Computed values

ScAl7N8 [Cm], Pd on the Sc site (PdSc), ordered phase of the alloy | r²SCAN | palladium Bader net charge at a total defect charge of +3 1.07 e | palladium Bader net charge at a total defect charge of +2 0.98 e | palladium Bader net charge at a total defect charge of +1 0.86 e | palladium Bader net charge at a total defect charge of 0 0.73 e | palladium Bader net charge at a total defect charge of -1 0.53 e | palladium Bader net charge at a total defect charge of -2 0.14 e
cristobalite-like GeSe2 [I-42d], Pd on Ge's site | r2SCAN+rVV10 (remark: this charge state isn't settled) | palladium Bader net charge at a total defect charge of +1 0.25 e | palladium Bader net charge at a total defect charge of 0 0.24 e